DFT results

| Formula | Space group | System | Functional | Remark | Total energy with respect to the Cm-ordered phase [meV atom⁻¹] |
|---|---|---|---|---|---|
| Ag3AuSb4Te4 | P-1, triclinic | ordered P-1 structure with 33% unlike-atom pairs | r²SCAN | doubtful: it includes the strain energy of another functional's geometry | 1.265 |
| Mg2Y2Rh4SnSi3 | C2/m, monoclinic | - | vdW-DF2 | doubtful: it includes the strain energy of another functional's geometry | 10.20 |
| Sn3Hg3Se2Te4 | C2/m, monoclinic | ordered C2/m structure with 33% unlike-atom pairs | vdW-DF-C09 | doubtful: it includes the strain energy of another functional's geometry | -2.607 |
| Na2BaSrB2O6 | C2/m, monoclinic | ordered C2/m structure with 40% unlike-atom pairs | r²SCAN | - | -0.505 |
| ZrTeSe | P1, triclinic | ordered P1 structure with 58% unlike-atom pairs | r²SCAN | doubtful: it includes the strain energy of another functional's geometry | -30.80 |